PBE0-D3(BJ)/SMD//B3LYP-D4 with no outer waters run on [Sn(C₂H₄NO₂)(OH)₃(H₂O)](aq) + C₂H₅NO₂ ⇌ [Sn(C₂H₄NO₂)₂(OH)₂](aq) + 2 H₂O, ligand, in any protonation state: glycinate (remark: not checked against measurements, and ωB97M-V/SMD's mean absolute error on binding constants is 9.3 log units) finished: log10 of the equilibrium constant at 25 °C = 7.3
ωB97M-V/SMD//B3LYP-D4 with 12 explicit outer waters plus a DLPNO-CCSD(T) correction found without them run on the aqueous equilibrium [Sb(OH)6]⁻ + C4H6O6 ⇌ [Sb(C4H4O6)(OH)4]⁻ + 2 H2O, ligand, in any protonation state: L-tartrate (remark: not checked against measurements, and ωB97M-V/SMD's mean absolute error on binding constants is 2.5 log units) finished: log10 of the equilibrium constant at 25 °C = 8.7
ωB97M-V/SMD//B3LYP-D4 with no outer waters run on the aqueous equilibrium [Pt(NH3)(OH)4(H2O)] + NH3 ⇌ [Pt(NH3)2(OH)4] + H2O (remark: not checked against measurements, and ωB97M-V/SMD's mean absolute error on binding constants is 9.3 log units) finished: log10 of the equilibrium constant at 25 °C = 12.6, standard Gibbs energy of reaction at 25 °C = -72.2 kJ/mol
ωB97M-V/SMD//B3LYP-D4 with no outer waters run on the aqueous equilibrium [Ru(OH)4(H2O)2] + C2H5NO2 ⇌ [Ru(C2H4NO2)(OH)3(H2O)] + 2 H2O, ligand, in any protonation state: glycinate (remark: not checked against measurements, and ωB97M-V/SMD's mean absolute error on binding constants is 9.3 log units) finished: log10 of the equilibrium constant at 25 °C = 12.0, standard Gibbs energy of reaction at 25 °C = -68.6 kJ/mol
LC-ωPBE-D3(BJ)/SMD//B3LYP-D4 with no outer waters run on solution-phase reaction C₆H₅NO₂ + [TiO(OH)₄]²⁻ → H₂O + [TiO(C₆H₄NO₂)(OH)₃]²⁻ (solvent: water), ligand, in any protonation state: picolinate (remark: not checked against measurements, and ωB97M-V/SMD's mean absolute error on binding constants is 9.3 log units) finished: log10 of the equilibrium constant at 25 °C = 8.7
PBE0-D3(BJ)/SMD//B3LYP-D4 with no outer waters run on aqueous speciation reaction [MoO₂(C₆H₅O₂)₂] + C₆H₆O₂ = [MoO(C₆H₄O₂)(C₆H₅O₂)₂] + H₂O, ligand, in any protonation state: catecholate (remark: not checked against measurements, and ωB97M-V/SMD's mean absolute error on binding constants is 9.3 log units) finished: log10 of the equilibrium constant at 25 °C = 0.5
LC-ωPBE-D3(BJ)/SMD//B3LYP-D4 with no outer waters run on the aqueous equilibrium [TeO(OH)2(H2O)] + H2O2 ⇌ [Te(HO2)(OH)3] + H2O, ligand, in any protonation state: peroxide (remark: not checked against measurements, and ωB97M-V/SMD's mean absolute error on binding constants is 9.3 log units) finished: log10 of the equilibrium constant at 25 °C = -0.3
r2SCAN-D4/SMD//B3LYP-D4 with 12 explicit outer waters run on solution-phase reaction C₉H₇NO + [Hf(OH)₆]²⁻ → H₂O + [Hf(C₉H₆NO)(OH)₅]²⁻ (solvent: water), ligand, in any protonation state: 8-hydroxyquinolinate (remark: not checked against measurements, and ωB97M-V/SMD's mean absolute error on binding constants is 2.5 log units; a structure keeps a stray imaginary mode) finished: log10 of the equilibrium constant at 25 °C = 8.2
r2SCAN-D4/SMD//B3LYP-D4 with no outer waters run on solution-phase reaction C₉H₇NO + [TiO(OH)₄]²⁻ → H₂O + [TiO(C₉H₆NO)(OH)₃]²⁻ (solvent: water), ligand, in any protonation state: 8-hydroxyquinolinate (remark: not checked against measurements, and ωB97M-V/SMD's mean absolute error on binding constants is 9.3 log units) finished: log10 of the equilibrium constant at 25 °C = 5.5
LC-ωPBE-D3(BJ)/SMD//B3LYP-D4 with no outer waters run on the aqueous equilibrium [WO3(OH)]⁻ + C2H6O2 ⇌ [WO2(C2H4O2)(OH)(H2O)]⁻, ligand, in any protonation state: ethylene glycol (remark: not checked against measurements, and ωB97M-V/SMD's mean absolute error on binding constants is 9.3 log units) finished: log10 of the equilibrium constant at 25 °C = -1.1
PBE0-D3(BJ)/SMD//B3LYP-D4 with 12 explicit outer waters run on aqueous speciation reaction [Hf(OH)₄(H₂O)₂] + C₅H₉NO₂ = [Hf(C₅H₉NO₂)(OH)₄(H₂O)] + H₂O, ligand, in any protonation state: L-prolinate (remark: not checked against measurements, and ωB97M-V/SMD's mean absolute error on binding constants is 2.5 log units) finished: log10 of the equilibrium constant at 25 °C = 2.3
LC-ωPBE-D3(BJ)/SMD//B3LYP-D4 with no outer waters run on the aqueous equilibrium [Ti(C5H7O2)(OH)(H2O)3]²⁺ + C5H8O2 ⇌ [Ti(C5H7O2)2(H2O)2]²⁺ + 2 H2O, ligand, in any protonation state: acetylacetonate (remark: not checked against measurements, and ωB97M-V/SMD's mean absolute error on binding constants is 9.3 log units) finished: log10 of the equilibrium constant at 25 °C = -0.1
r2SCAN-D4/SMD//B3LYP-D4 with 12 explicit outer waters run on formation of [Zr(C₅H₇O₂)₂(H₂O)₄]²⁺ from [Zr(C₅H₇O₂)(OH)(H₂O)₄]²⁺ and C₅H₈O₂ in aqueous solution with release of H₂O, ligand, in any protonation state: acetylacetonate (remark: not checked against measurements, and ωB97M-V/SMD's mean absolute error on binding constants is 2.5 log units) finished: log10 of the equilibrium constant at 25 °C = 8.8
r2SCAN-D4/SMD//B3LYP-D4 with 12 explicit outer waters run on aqueous complexation reaction [TiO(C₂H₃O₂)(OH)₃(H₂O)]²⁻ + C₂H₄O₂ = [TiO(C₂H₃O₂)₂(OH)₂]²⁻ + 2 H₂O, ligand, in any protonation state: acetate (remark: not checked against measurements, and ωB97M-V/SMD's mean absolute error on binding constants is 2.5 log units) finished: log10 of the equilibrium constant at 25 °C = 2.7
ωB97M-V/SMD//B3LYP-D4 with 12 explicit outer waters run on the aqueous equilibrium [Sb(OH)6]⁻ + C2H4O2 ⇌ [Sb(C2H3O2)(OH)5]⁻ + H2O, ligand, in any protonation state: acetate (remark: not checked against measurements, and ωB97M-V/SMD's mean absolute error on binding constants is 2.5 log units) finished: log10 of the equilibrium constant at 25 °C = 2.2, standard Gibbs energy of reaction at 25 °C = -12.6 kJ/mol
ωB97M-V/SMD//B3LYP-D4 with no outer waters run on [Ru(OH)₄(H₂O)₂](aq) + C₃H₄O₄ ⇌ [RuO(C₃H₂O₄)(H₂O)₃](aq) + 2 H₂O, ligand, in any protonation state: malonate (remark: not checked against measurements, and ωB97M-V/SMD's mean absolute error on binding constants is 9.3 log units) finished: log10 of the equilibrium constant at 25 °C = 10.7, standard Gibbs energy of reaction at 25 °C = -60.9 kJ/mol
ωB97M-V/SMD//B3LYP-D4 with no outer waters run on aqueous-phase conversion of [Te(HPO₄)(OH)₅]⁻ to [TeO(H₂PO₄)₂(OH)₃]⁻ by H₃PO₄ with release of H₂O, ligand, in any protonation state: phosphate (remark: not checked against measurements, and ωB97M-V/SMD's mean absolute error on binding constants is 9.3 log units) finished: log10 of the equilibrium constant at 25 °C = 1.3, standard Gibbs energy of reaction at 25 °C = -7.1 kJ/mol
LC-ωPBE-D3(BJ)/SMD//B3LYP-D4 with no outer waters run on [Zr(OH)₄(H₂O)₂](aq) + C₉H₇NO ⇌ [Zr(C₉H₆NO)(OH)₃(H₂O)](aq) + 2 H₂O, ligand, in any protonation state: 8-hydroxyquinolinate (remark: not checked against measurements, and ωB97M-V/SMD's mean absolute error on binding constants is 9.3 log units) finished: log10 of the equilibrium constant at 25 °C = 8.4
ωB97M-V/C-PCM//B3LYP-D4 with no outer waters run on aqueous-phase association [TeF₃(OH)] + HF ⇌ [TeF₄(H₂O)] (remark: not checked against measurements, and ωB97M-V/SMD's mean absolute error on binding constants is 9.3 log units) finished: log10 of the equilibrium constant at 25 °C = 1.5
r2SCAN-D4/SMD//B3LYP-D4 with 12 explicit outer waters run on aqueous complexation reaction [Sn(OH)₆]²⁻ + C₆H₆O₂ = [Sn(C₆H₄O₂)(OH)₄]²⁻ + 2 H₂O, ligand, in any protonation state: catecholate (remark: not checked against measurements, and ωB97M-V/SMD's mean absolute error on binding constants is 2.5 log units) finished: log10 of the equilibrium constant at 25 °C = 9.8
ωB97M-V/SMD//B3LYP-D4 with 12 explicit outer waters plus a DLPNO-CCSD(T) correction found without them run on reaction [MoO₃(OH)]⁻(aq) + C₆H₆O₃(aq) ⇌ [MoO₃(C₆H₅O₃)(H₂O)]⁻(aq), ligand, in any protonation state: maltolate (remark: not checked against measurements, and ωB97M-V/SMD's mean absolute error on binding constants is 2.5 log units) finished: log10 of the equilibrium constant at 25 °C = 5.6
ωB97M-V/SMD//B3LYP-D4 with 12 explicit outer waters run on the aqueous equilibrium [Hf(OH)4(H2O)2] + C6H15NO3 ⇌ [Hf(C6H12NO3)(OH)(H2O)2] + 3 H2O, ligand, in any protonation state: triethanolamine (remark: not checked against measurements, and ωB97M-V/SMD's mean absolute error on binding constants is 2.5 log units) finished: log10 of the equilibrium constant at 25 °C = 8.5, standard Gibbs energy of reaction at 25 °C = -48.5 kJ/mol
ωB97M-V/C-PCM//B3LYP-D4 with no outer waters run on solution-phase reaction C₆H₆O₃ + [Ge(OH)₆]²⁻ → H₂O + [Ge(C₆H₅O₃)(OH)₅]²⁻ (solvent: water), ligand, in any protonation state: maltolate (remark: not checked against measurements, and ωB97M-V/SMD's mean absolute error on binding constants is 9.3 log units) finished: log10 of the equilibrium constant at 25 °C = 1.9
ωB97M-V/SMD//B3LYP-D4 with 12 explicit outer waters run on aqueous speciation reaction [RuO(OH)₄] + C₂H₅NO₂ = [RuO₃(C₂H₅NO₂)(H₂O)] + H₂O, ligand, in any protonation state: glycinate (remark: not checked against measurements, and ωB97M-V/SMD's mean absolute error on binding constants is 2.5 log units; a structure keeps a stray imaginary mode) finished: log10 of the equilibrium constant at 25 °C = 2.5, standard Gibbs energy of reaction at 25 °C = -14.3 kJ/mol